Computed values

Within r2SCAN-D4//ωB97X-D3(BJ), the gas-phase dissociative ionization e⁻ + SnMeCl3 → SnMeCl2⁺ + Cl + 2 e⁻ (remark: not checked against measurements) is found to have a minimum energy thermochemically required for the reaction at 0 K of 11.58 eV.
Within B2GP-PLYP-D3(BJ)//ωB97X-D3(BJ), the gas-phase electron–SbCl5 collision process yielding the SbCl4⁺ fragment ion, a neutral Cl atom and 2 free electrons (remark: not checked against measurements) is found to have a minimum energy thermochemically required for the reaction at 0 K of 10.54 eV.
Within ωB97M-V//ωB97X-D3(BJ), the gas-phase electron–TiHF3 collision process yielding the TiF3⁺ fragment ion, a neutral H atom and 2 free electrons (remark: not checked against measurements) is found to have a minimum energy thermochemically required for the reaction at 0 K of 11.78 eV.
the dissociation of an isolated BHFCl molecule into BFCl and H⁻ upon capture of a free electron was studied in ωB97M-V//ωB97X-D3(BJ) (remark: not checked against measurements), where its minimum energy thermochemically required for the reaction at 0 K equals 3.81 eV.
the gas-phase dissociative ionization e⁻ + ZnEt2(NHMe2) → ZnEt(NHMe2) + C2H5⁺ + 2 e⁻ was studied in r2SCAN-D4//ωB97X-D3(BJ) (remark: not checked against measurements), where its minimum energy thermochemically required for the reaction at 0 K equals 10.93 eV.
Within PBE0-D3(BJ)//ωB97X-D3(BJ), PF3⁻ formation from Mo(PF3)4 by gas-phase DEA with loss of neutral Mo(PF3)3 (remark: not checked against measurements) is found to have a minimum energy thermochemically required for the reaction at 0 K of 1.79 eV.
Within PBE0-D3(BJ)//ωB97X-D3(BJ), the gas-phase dissociative ionization e⁻ + PCl3 → PCl2 + Cl⁺ + 2 e⁻ (remark: not checked against measurements) is found to have a minimum energy thermochemically required for the reaction at 0 K of 16.21 eV.
Within PBE0-D3(BJ)//ωB97X-D3(BJ), the gas-phase dissociative ionization e⁻ + B(SMe)3 → B(SMe)2⁺ + SMe + 2 e⁻ (remark: not checked against measurements) is found to have a minimum energy thermochemically required for the reaction at 0 K of 10.58 eV.
the appearance of Br⁺ from gaseous AsFBr under electron impact (co-products: AsF + 2 e⁻) was studied in PBE0-D3(BJ)//ωB97X-D3(BJ) (remark: not checked against measurements), where its minimum energy thermochemically required for the reaction at 0 K equals 14.56 eV.
Within CCSD(T)//ωB97X-D3(BJ), the gas-phase dissociative electron attachment e⁻ + BCl2(OiPr) → BCl(OiPr)⁻ (as loosely held pieces) + Cl (remark: not checked against measurements) is found to have a minimum energy thermochemically required for the reaction at 0 K of 3.88 eV.
Within B2GP-PLYP-D3(BJ)//ωB97X-D3(BJ), the gas-phase dissociative ionization e⁻ + S(OH)(OiPr) → S(OiPr)⁺ + OH + 2 e⁻ (remark: not checked against measurements) is found to have a minimum energy thermochemically required for the reaction at 0 K of 11.31 eV.
the gas-phase ion-pair formation e⁻ + AlMe2(OSiMe3) → AlMe(OSiMe3)⁺ (rearranged) + CH3⁻ + e⁻ was studied in r2SCAN-D4//ωB97X-D3(BJ) (remark: not checked against measurements), where its minimum energy thermochemically required for the reaction at 0 K equals 9.58 eV.
Within B2GP-PLYP-D3(BJ)//ωB97X-D3(BJ), the appearance of O⁺ from gaseous WOCl4(C2H4) under electron impact (co-products: WCl4(C2H4) + 2 e⁻) (remark: not checked against measurements; a ground state's spin is unsure) is found to have a minimum energy thermochemically required for the reaction at 0 K of 19.62 eV.
Within B2GP-PLYP-D3(BJ)//ωB97X-D3(BJ), the dissociation of an isolated CoFCl molecule into CoF and Cl⁻ upon capture of a free electron (remark: not checked against measurements; a ground state's spin is unsure) is found to have a minimum energy thermochemically required for the reaction at 0 K of 0.95 eV.
the gas-phase dissociative electron attachment e⁻ + n-C4F9 → C2F5⁻ + C2F4 (parent molecule: nonafluorobutyl radical) was studied in PBE0-D3(BJ)//ωB97X-D3(BJ) (remark: not checked against measurements), where its minimum energy thermochemically required for the reaction at 0 K equals -0.15 eV.
Within r2SCAN-D4//ωB97X-D3(BJ), the dissociation of an isolated CF3CH2 molecule into CF3CH and H⁻ upon capture of a free electron (parent molecule: 2,2,2-trifluoroethyl radical) (remark: not checked against measurements) is found to have a minimum energy thermochemically required for the reaction at 0 K of 3.99 eV.
Within r2SCAN-D4//ωB97X-D3(BJ), the dissociation of an isolated BOI molecule into BI and O⁻ upon capture of a free electron (remark: not checked against measurements) is found to have a minimum energy thermochemically required for the reaction at 0 K of 7.14 eV.
the gas-phase dissociative ionization e⁻ + Ru(CO)2(CNMe) → Ru(CO)2 + CNMe⁺ + 2 e⁻ (CNMe: methyl isocyanide) was studied in B2GP-PLYP-D3(BJ)//ωB97X-D3(BJ) (remark: not checked against measurements), where its minimum energy thermochemically required for the reaction at 0 K equals 13.29 eV.
the gas-phase ion-pair formation e⁻ + CF2=CFCH=CH2 → CF2CFCHCH⁺ (rearranged) + H⁻ + e⁻ (parent molecule: 1,1,2-trifluoro-1,3-butadiene) was studied in ωB97M-V//ωB97X-D3(BJ) (remark: not checked against measurements), where its minimum energy thermochemically required for the reaction at 0 K equals 11.11 eV.
Within B2GP-PLYP-D3(BJ)//ωB97X-D3(BJ), the gas-phase dissociative ionization e⁻ + ZrCl4(thf) → ZrCl3(thf) + Cl⁺ + 2 e⁻ (thf: tetrahydrofuran) (remark: not checked against measurements) is found to have a minimum energy thermochemically required for the reaction at 0 K of 17.71 eV.
Within B2GP-PLYP-D3(BJ)//ωB97X-D3(BJ), the gas-phase dissociative ionization e⁻ + ZnEt(nBu) → ZnEt⁺ + nBu + 2 e⁻ (remark: not checked against measurements) is found to have a minimum energy thermochemically required for the reaction at 0 K of 9.75 eV.
the gas-phase dissociative electron attachment e⁻ + AcOnBu → CH3CH2CH2CH2O + CH3CO⁻ (parent molecule: butyl acetate) was studied in r2SCAN-D4//ωB97X-D3(BJ) (remark: not checked against measurements), where its minimum energy thermochemically required for the reaction at 0 K equals 3.72 eV.
Within r2SCAN-D4//ωB97X-D3(BJ), the gas-phase electron–RuBr3 collision process yielding the RuBr2⁺ fragment ion, a neutral Br atom and 2 free electrons (remark: not checked against measurements; a ground state's spin is unsure) is found to have a minimum energy thermochemically required for the reaction at 0 K of 11.42 eV.
ion-pair production in the gas phase (e + TiF(NH3) → Ti(NH3)⁺ + F⁻ + e) was studied in CCSD(T)//ωB97X-D3(BJ) (remark: not checked against measurements; a ground state's spin is unsure), where its minimum energy thermochemically required for the reaction at 0 K equals 8.13 eV.
the gas-phase ion-pair formation e⁻ + HCNH → NH⁻ + CH⁺ + e⁻ (parent molecule: iminomethyl radical) was studied in PBE0-D3(BJ)//ωB97X-D3(BJ) (remark: not checked against measurements), where its minimum energy thermochemically required for the reaction at 0 K equals 17.87 eV.
Within PBE0-D3(BJ)//ωB97X-D3(BJ), the gas-phase dissociative ionization e⁻ + SiH2(iPr) → SiH2⁺ + iPr + 2 e⁻ (remark: not checked against measurements) is found to have a minimum energy thermochemically required for the reaction at 0 K of 11.48 eV.
Within ωB97M-V//ωB97X-D3(BJ), dissociative electron attachment to gas-phase WO2I yielding WOI⁻ + O (remark: not checked against measurements; a ground state's spin is unsure) is found to have a minimum energy thermochemically required for the reaction at 0 K of 4.95 eV.
Within r2SCAN-D4//ωB97X-D3(BJ), the gas-phase dissociative ionization e⁻ + V(iPr)Cl3 → V(iPr)Cl2 + Cl⁺ + 2 e⁻ (remark: not checked against measurements) is found to have a minimum energy thermochemically required for the reaction at 0 K of 16.77 eV.
Within ωB97M-V//ωB97X-D3(BJ), dissociative electron attachment to gas-phase RuO2I yielding RuOI⁻ + O (remark: not checked against measurements; unsure, as CCSD(T) disagrees) is found to have a minimum energy thermochemically required for the reaction at 0 K of 1.99 eV.
Within B2GP-PLYP-D3(BJ)//ωB97X-D3(BJ), the gas-phase dissociative electron attachment e⁻ + GaH2(OEt) → GaH2 + OEt⁻ (remark: not checked against measurements) is found to have a minimum energy thermochemically required for the reaction at 0 K of 2.48 eV.
Within r2SCAN-D4//ωB97X-D3(BJ), dissociative electron attachment to gas-phase ScCl2(NCO) yielding ScCl(NCO)⁻ + Cl (remark: not checked against measurements) is found to have a minimum energy thermochemically required for the reaction at 0 K of 3.84 eV.
Within PBE0-D3(BJ)//ωB97X-D3(BJ), the polar dissociation of an isolated C2N2 molecule to NCC⁻ and N⁺ by electron impact (parent molecule: cyanogen) (remark: not checked against measurements) is found to have a minimum energy thermochemically required for the reaction at 0 K of 20.34 eV.